Computed values

| formula | space group | case | theory | shortest H-Ta distance [Å] | distance of H from the nearest ideal N site (a vacated one) [Å] |
|---|---|---|---|---|---|
| Ta4N3 | I4/mmm | H trapped at a vacancy of N, the lowest of the inequivalent N sites, H next to 6 Ta | DFT-r2SCAN | 2.07 | 0.00 |